CdH12TeO9 in R3 by hybrid DFT (HSE06) => formation energy -1.1 eV/atom
orthorhombic Au₂CdGeSe₂Te₂ in Fmm2, no. 42 by AM05 (remark: doubtful: it includes the strain energy of another functional's geometry) => formation energy -0.1 eV/atom
trigonal GaAl₂Bi₃ in P3m1, no. 156 by optPBE-vdW => formation energy 0.0 eV/atom
tetragonal Au₄Ge in I4/m, no. 87 by DFT-PBEsol => formation energy 0.0 eV/atom
trigonal ordered Hf₀.₅Zr₀.₅Co₂ in P3̄m1, no. 164 by OFR2 (remark: doubtful: it includes the strain energy of another functional's geometry) => formation energy -0.3 eV/atom
orthorhombic CuGe₂SSe₂ in Imm2, no. 44 by hybrid DFT (HSE06) (remark: doubtful: it includes the strain energy of another functional's geometry) => formation energy -0.1 eV/atom
In3GaSb4 in P4/mmm by hybrid DFT (HSE06) (remark: doubtful: it includes the strain energy of another functional's geometry) => formation energy 0.0 eV/atom
monoclinic Ba₂SnO₂Se₂ in P2₁/m, no. 11 by WC (remark: doubtful: it includes the strain energy of another functional's geometry) => formation energy -1.8 eV/atom
orthorhombic MnRhNiZn in Pmmm, no. 47 by SevenNet-0 (machine-learned potential) => formation energy -0.2 eV/atom
tetragonal WNb₅Al₂ in P4̄m2, no. 115 by PET-OMat-S (machine-learned potential) => formation energy -0.2 eV/atom
rhombohedral LiRuSe₃ in R3̄, no. 148 by SevenNet-l3i5 (machine-learned potential) => formation energy -0.5 eV/atom
monoclinic SrCa₄MgO₆ in C2/m, no. 12 by DFT (LDA) (remark: doubtful: it includes the strain energy of another functional's geometry) => formation energy -3.2 eV/atom
tetragonal Co₃AuN in P4̄m2, no. 115 by SevenNet-0 (machine-learned potential) (remark: not the ground state) => formation energy 0.1 eV/atom
orthorhombic CuCoPtPd in Pmmm, no. 47 by r2SCAN-L (remark: doubtful: it includes the strain energy of another functional's geometry) => formation energy 0.0 eV/atom
rhombohedral ordered Hg₀.₆Zn₀.₄S₀.₂Te₀.₈ in R3m, no. 160 by DFT-PBEsol => formation energy -0.2 eV/atom
cubic trimanganese silicide (Mn₃Si) in Pm3̄n, no. 223 by LAK (remark: doubtful) => formation energy 0.0 eV/atom [observed: Mn3Si (Fm-3m): formation enthalpy -136.8 kJ/mol]
orthorhombic Sr₃Si₂SnGe in Imm2, no. 44 by DFT (r2SCAN) => formation energy -0.5 eV/atom
Ga5Al3Bi8 in R3m by PBEsol+D3 (remark: doubtful: it includes the strain energy of another functional's geometry) => formation energy 0.1 eV/atom
cubic LiHfPtGa in F4̄3m, no. 216 by hybrid DFT (HSE06) => formation energy -1.0 eV/atom
tetragonal ordered YHf₁.₅Ti₀.₅Rh₃ in I4mm, no. 107 by AM05 (remark: doubtful: it includes the strain energy of another functional's geometry) => formation energy -0.8 eV/atom
monoclinic Sr₂Ta₃O₈ in C2/m, no. 12 by DFT (LDA) (remark: doubtful: it includes the strain energy of another functional's geometry) => formation energy -3.2 eV/atom
orthorhombic Sc₄BiSe₃ in Pmmm, no. 47 by LAK (remark: doubtful: it includes the strain energy of another functional's geometry) => formation energy -1.3 eV/atom
tetragonal Y₂MnNi₄P₃ in P4̄m2, no. 115 by MS1 (remark: doubtful: it includes the strain energy of another functional's geometry) => formation energy -0.9 eV/atom
rhombohedral Na₂LiMoO₃F₃ in R3, no. 146 by optB88-vdW (remark: doubtful: it includes the strain energy of another functional's geometry) => formation energy -2.7 eV/atom